Task: estimate the HSE06 result for TaSiGe (P3112) (-2.4% [0001] uniaxial strain).
Answer: near-Fermi-level density of states (DOS, window half-width ≈ 0.2 eV) 0.273 states/eV per atom, strain energy 13.19 meV per atom and σ_uniaxial (tensile > 0) -11.93 GPa

Task: estimate the PBEsol result for Fe2Ni9As (P4/mmm) (2.5 GPa).
Answer: volumetric change -1.125 %

Q: What does HSE06 give for TaNbVO6 (Cm) (spins 120° spiral)?
A: The calculated electronic band gap is 1.70 eV.

Task: estimate the PBEsol result for L12 uranium trialuminide (remark: not the ground state).
Answer: magnetic moment 0.56 μB/atom

Task: estimate the HISS result for Mn2Au4Ag3 (C2/m).
Answer: magnetic moment 1.04 μB/atom

Task: estimate the r2SCAN result for Cd4SSe2Te (P4/mmm).
Answer: a 4.076 Å, unit-cell edge length c 11.46 Å, crystallographic density Dx 6.696 g cm⁻³, ⟨dNN⟩ 2.749 Å, minimum first-shell distance around Te 2.882 Å and longest center-to-vertex distance in the Te coordination polyhedron 3.077 Å

Task: estimate the BEEF-vdW result for CoNi2Sb8 (P-1).
Answer: near-Fermi-level density of states (DOS, window half-width ≈ 0.4 eV) 0.477 states/eV per atom

Q: What does M06-SX give for Ti2IrPtCu2Al2 (P-4m2)?
A: The calculated electronic band gap is 0.00 eV.

Task: estimate the PET-MAD-S 1.6 (machine-learned potential) result for Cu3Ga2 (P-3m1).
Answer: G_VRH 38.43 GPa, VRH Young's modulus 103.4 GPa, C11 157.5 GPa, C12 101.2 GPa, C13 55.67 GPa and C33 267.1 GPa

Task: estimate the PBEsol result for CaInBr6 (Fm-3m).
Answer: calculated electronic band gap 0.00 eV

Q: What does r2SCAN give for Co3NiIn12 (Amm2)?
A: The near-Fermi-level density of states (DOS, window half-width ≈ 0.4 eV) is 0.433 states/eV per atom.

Task: estimate the r2SCAN result for Ca2SiSe4 (Cmmm).
Answer: heat of formation -1.34 eV/atom

Q: What does rMS-RPBEl give for Fe5Co (P2/m)?
A: The magnetic moment is 2.34 μB/atom.

Q: What does PBEsol give for Zn4SSe3 (Pmn21)?
A: The volume per atom is 21.6 Å3/atom.

Task: estimate the rVV10 result for C18H12N4 (P-1) (0.5 GPa).
Answer: electron band mass 1.12 mₑ

Q: What does LDA give for chromium thiochloride (Pmmn) (ε_biax = +1% in the (001) plane) (remark: doubtful: the gap is so narrow that the bands may be crossed or inverted)?
A: The calculated electronic band gap is 0.08 eV.